First-principles data

According to r²SCAN, an O atom (bonded to 1 Ga and 2 Zn; 2.69 Å from the defect) at an O vacancy holding two H (charge 0; as two H on metals; the missing O was bonded to 2 In, 1 Ga and 1 Zn; nearest metals Ga at 1.7 Å, Zn at 2.0 Å, In at 2.2 Å, In at 2.6 Å and Zn at 3.3 Å) in amorphous InGaZnO4 (cooled at 3 K/ps) (remark: not checked against measurements; a learned potential made the glass; with the core hole its sign may differ) has an O 1s XPS binding energy shift (initial-state approximation) referenced to the mean of all O sites in the defect-free film of 0.11 eV and a ΔE$_{B}$(O 1s, initial state) with respect to the same site in the defect-free cell of -0.03 eV.